Q: What does PET-OMat-S (machine-learned potential) give for MoSn5 (space group I4/mcm)?
A: The elastic constant C44 is 28.74 GPa, the Poisson's ratio (Hill average) is 0.283, the longitudinal speed of sound in a polycrystal is 3.987 km/s, the transverse speed of sound in a polycrystal is 2.194 km/s and the elastic Debye temperature is 250.9 K.

Q: What does PET-OMat-S (machine-learned potential) give for Al2AgPtTi2 (space group P-6m2)?
A: The elastic constant C44 is 33.74 GPa, the Poisson's ratio (Hill average) is 0.326, the longitudinal speed of sound in a polycrystal is 4.999 km/s, the transverse speed of sound in a polycrystal is 2.539 km/s and the elastic Debye temperature is 336.5 K.

Task: estimate the MACE-MPA-0 (machine-learned potential) result for Cu5AgNi (space group R3m).
Answer: elastic constant C44 40.39 GPa, Poisson's ratio (Hill average) 0.338, longitudinal speed of sound in a polycrystal 4.624 km/s, transverse speed of sound in a polycrystal 2.289 km/s and elastic Debye temperature 326.6 K

Q: What does PET-OMat-S (machine-learned potential) give for TaRhNiZn (space group I-4m2)?
A: The elastic constant C44 is 88.86 GPa and the Poisson's ratio (Hill average) is 0.352.

Q: What does MACE-MPA-0 (machine-learned potential) give for LaScTi2O6 (space group R3)?
A: The elastic constant C44 is 45.52 GPa, the Poisson's ratio (Hill average) is 0.340, the longitudinal speed of sound in a polycrystal is 6.476 km/s, the transverse speed of sound in a polycrystal is 3.190 km/s and the elastic Debye temperature is 463.8 K.

Task: estimate the SevenNet-l3i5 (machine-learned potential) result for AuTa6Sb (space group P-4m2).
Answer: elastic constant C44 34.77 GPa, highest zone-centre vibration of the computed cell 194.7 cm⁻¹, Poisson's ratio (Hill average) 0.374, longitudinal speed of sound in a polycrystal 4.047 km/s, transverse speed of sound in a polycrystal 1.816 km/s and elastic Debye temperature 230.9 K

Task: estimate the MACE-MPA-0 (machine-learned potential) result for Y3CuGa2Al3 (space group P-62m).
Answer: elastic constant C44 67.58 GPa, Poisson's ratio (Hill average) 0.240, longitudinal speed of sound in a polycrystal 5.274 km/s, transverse speed of sound in a polycrystal 3.083 km/s and elastic Debye temperature 374.7 K

Q: What does PET-OMAD-S (machine-learned potential) give for CuAuPt2 (space group R-3m)?
A: The elastic constant C44 is 31.47 GPa, the Poisson's ratio (Hill average) is 0.377, the longitudinal speed of sound in a polycrystal is 3.934 km/s, the transverse speed of sound in a polycrystal is 1.746 km/s and the elastic Debye temperature is 239.5 K.

Q: What does HSE06 hybrid DFT give for PdRh4V5 (space group P4/mmm)?
A: The elastic constant C44 is 107.5 GPa and the Poisson's ratio (Hill average) is 0.333.

Q: What does vdW-DF-C09 give for SbH4Br (space group P4/nmm)?
A: The elastic constant C44 is 16.16 GPa and the Poisson's ratio (Hill average) is 0.292.

Task: estimate the EAM (force field) result for PdAu4Ag3 (space group I4/mmm).
Answer: elastic constant C44 51.44 GPa, Poisson's ratio (Hill average) 0.388, longitudinal speed of sound in a polycrystal 3.564 km/s, transverse speed of sound in a polycrystal 1.522 km/s and elastic Debye temperature 201.2 K

Q: What does PET-OMat-S (machine-learned potential) give for TiNiCu2 (space group P4/nmm)?
A: The elastic constant C44 is 70.44 GPa and the Poisson's ratio (Hill average) is 0.348.

Q: What does EAM (force field) give for Ni4Pd4Pt (space group I4/mmm)?
A: The elastic constant C44 is 83.15 GPa, the Poisson's ratio (Hill average) is 0.362, the longitudinal speed of sound in a polycrystal is 4.499 km/s, the transverse speed of sound in a polycrystal is 2.092 km/s and the elastic Debye temperature is 297.3 K.

Task: estimate the PET-OMAD-S (machine-learned potential) result for Al4CuMo (space group P4/mmm).
Answer: elastic constant C44 61.65 GPa and Poisson's ratio (Hill average) 0.396

Task: estimate the SevenNet-l3i5 (machine-learned potential) result for Ti2HfC2N (space group I4mm).
Answer: elastic constant C44 150.7 GPa, Poisson's ratio (Hill average) 0.222, longitudinal speed of sound in a polycrystal 7.582 km/s, transverse speed of sound in a polycrystal 4.532 km/s and elastic Debye temperature 672.2 K

Task: estimate the DFT (PBEsol) result for AlIrTaLi (space group F-43m).
Answer: elastic constant C44 145.5 GPa, Poisson's ratio (Hill average) 0.265, longitudinal speed of sound in a polycrystal 5.286 km/s, transverse speed of sound in a polycrystal 2.989 km/s and elastic Debye temperature 408.4 K